First-principles data

Compound; Space group; Case; experiment; Functional; Remark; Result
CrAlCl6; R-3; -; -; HSE12s; -; lowest ω_opt(Γ) (< 0 if imaginary) 123.2 1/cm
Ti2Ag2C; No. 166; -; -; PBEsol; -; "DOS near EF (about ±0.2 eV) 0.530 states/eV per atom; modulus of rigidity (Hill average) 62.77 GPa; VRH Young's modulus 162.6 GPa; elastic tensor component C11 236.8 GPa; elastic tensor component C12 74.81 GPa; elastic tensor component C13 88.31 GPa"
MgScPdIn; No. 216; -; -; PET-MAD-S 1.6 (machine-learned potential); without LO-TO splitting; highest Γ-point phonon frequency 242 1/cm
AgTlS2; No. 115; -; -; r2SCAN; -; volume 25.7 Å³/atom
InAsO4; No. 65; -; -; HSE06; -; calculated E_gap 2.07 eV
InGa2P2As; No. 119; biaxially strained by +2.4% in the (001) plane; -; r2SCAN; -; "E_strain 9.078 meV per atom; mean in-plane stress (negative in compression) 2.633 GPa"
CdCuZn2; No. 123; keeping the AgCuZn2 lattice; -; HLE17; -; calculated E_gap 0.00 eV
K2LiAgThO4; No. 8; -; -; r2SCAN; -; volume 16.7 Å³/atom
FeMn3Al4; No. 123; -; -; LDA; -; calculated E_gap 0.00 eV
Zn6SeTe3S2; No. 5; -; -; PBEsol; -; ΔHf -0.30 eV per atom
Al; -; under uniaxial strain of -3.6% in the [111] direction, other dimensions fixed; -; LAK; doubtful: the k-mesh, or the interpolation on it, may be too coarse; "E_strain 12.57 meV per atom; stress along the uniaxial loading direction (positive for tension) -7.904 GPa"
Ag2YBiTe4; P2/m; on the lattice of Na2YBiTe4; -; r2SCAN; -; calculated E_gap 0.28 eV
RuNiGaSi; No. 47; -; -; r2SCAN+rVV10; -; calculated E_gap 0.00 eV
SrLi2PtPb; No. 107; -; -; r2SCAN; -; DOS near EF (about ±0.2 eV) 0.369 states/eV per atom
CaIn2Se4; No. 97; -; -; PBEsol; -; B0 34 GPa
rock-salt InP; Fm-3m; -2.25% uniaxial strain along [111]; unstrained InP (zinc blende, F-43m): band gap = 1.34 eV (300 K); r2SCAN; -; calculated E_gap 0.00 eV